Computed values

crystal & symmetry & system & functional & remark & result \\
\hline
clean Ru(0001) & - & Cl atom (in ClSi; bonded to Si) of reacted SiH3Cl (split into ClSi (on Ru) and 3 × H (on Ru)), areal coverage of 0.99 per square nanometer & PBEsol ΔSCF on r²SCAN+rVV10 geometries & not checked against measurements; other products may be lower & Cl 2p3/2 BE shift (after adding the work function of the surface without adsorbates, reference: Cl attached to Si in SiH₃Cl vapor) -1.99 eV \\
pristine am-InGaZnO₄ surface & - & surface O atom (bonded to Ga, and to Ti of the adsorbate; 0.3 Å above the adsorbate-free surface's top heavy atom) beside reacted Ti(NMe2)4 (split into C6H18N3Ti (on O and Zn) and C2H6N (on Ga)), areal coverage of 0.86 per square nanometer & HSE06 ΔSCF on r²SCAN+rVV10 geometries & its lab check passed, but had no case like this; one small patch, and a learned potential made the glass; other products may be lower & oxygen 1s ionisation energy referred to the adsorbate-free surface's vacuum level after calibration against a single measured line 536.81 eV; O 1s CLS relative to the substrate component 0.76 eV \\
a-InGaZnO (In:Ga:Zn = 2:1:2) & - & O atom (bonded to 1 In and 2 Ga; to 2 In and 2 Ga without the defect; 3.85 Å from the defect) at interstitial H (charge -1; as a hydroxyl; nearest metals Zn at 2.3 Å, In at 2.5 Å, Zn at 2.5 Å, In at 2.6 Å and Ga at 2.7 Å) & r²SCAN & such values missed their lab check; a learned potential made the glass; it may ionize in a larger cell; metals trap two of the electrons, and in HSE06 such forms are almost never as stable as charge +1; includes a lasting rearrangement of the glass; the sign means little, as η is near 1 & NQCC C_Q for ¹⁷O 2.06 MHz; asymmetry parameter of the nuclear quadrupole interaction 0.99 \\
SiO₂(101) (α-cristobalite, 4.9 single silanols/nm²) & - & band of the Hf-O stretch of OH bonded to Hf (one mode per cell) at the reacting site before the step Hf-O-H* + SiH3(NiPr2) → Hf-O-SiH3* + HNiPr2 (earlier: HfCl4 binds at O-H and loses Cl as HCl, then H2O replaces the grafted group's Cl with OH, releasing HCl (three times)), A_cell = 1.6 nm² & r²SCAN+rVV10 & - & mean internuclear distance r of the bonds taking part in the stretch 1.916 Å; longitudinal interatomic force constant (Cartesian IFC) of the bond 25.2 eV/Å² \\
Cl-covered Si(100)-p(2×1) with all dimers doubly occupied (one Cl per dimer Si) & - & surface Si atom (bonded to 3 Si, and to O of the adsorbate; 1.9 Å below the adsorbate-free surface's top heavy atom; one of 2 alike) beside reacted Hf(OMe)4 (turned into C4H12Cl2HfO4 (with Cl2 from the slab, on Si)), areal coverage of 0.85 per square nanometer & HSE06 ΔSCF on r²SCAN+rVV10 geometries & its lab check passed, but had no case like this; other products may be lower & silicon 2p3/2 ionisation energy referred to the adsorbate-free surface's vacuum level after calibration against a single measured line 106.10 eV; Si 2p3/2 CLS relative to the substrate component 1.03 eV \\
monoclinic hafnium dioxide & P2₁/c, No. 14 & iron-on-hafnium substitution (Fe_Hf), net spin moment: 6 μB for charge +2, 5 μB for charge +1 & HISS + one-dimensional multiphonon theory with HSE06 coupling & the same atoms are lower as another defect; the spin is unsure; the host also self-traps holes; such values missed their lab check badly, and real capture can be far faster & direct multiphonon hole capture cross-section at room temperature, charge state +1 2.9e-18 cm² \\
molybdenum & Im3̄m, No. 229 & Hf solute substituting for Mo at the screw dislocation with Burgers vector 1/2⟨111⟩, b = 1/2⟨111⟩, line direction ⟨111⟩, defect spacing of 8.1 Å along the line & GGA-PBEsol & - & distance between Hf and its closest neighboring atom at the core 2.7 Å; net charge of Hf at the dislocation core from Löwdin population analysis -0.15 e; lowest-energy site to core center distance 2.9 Å; ΔV/V (Voronoi) of its most favorable site in the clean core 1.6 % \\
α-germanium(II) telluride & - & sodium-on-germanium substitution (Na_Ge), under the most favourable growth conditions for the dopant, Δμ_Na = -1.84 eV and Δμ_Ge = 0 eV relative to the elemental phases & r²SCAN+rVV10 with HSE06 band edges & not checked against measurements & formation energy in the -1 charge state with the Fermi level at the valence band maximum 0.27 eV; E_form (E_F at midgap) -0.09 eV \\